monoclinic AlScO$_{3}$ in No. 12, +1.5% biaxial strain in the (001) plane / PET-OMat-S (machine-learned potential) / ΔE vs. the undeformed cell 5.297 meV/atom / mean in-plane stress σ$_{∥}$ (positive = tensile) 4.700 GPa
tetragonal TiZrBa$_{2}$O$_{6}$ in No. 123, +3% biaxial strain in the (100) plane, other dimensions held / PET-MAD-S 1.6 (machine-learned potential) / ΔE vs. the undeformed cell 28.16 meV/atom / mean in-plane stress σ$_{∥}$ (positive = tensile) 10.20 GPa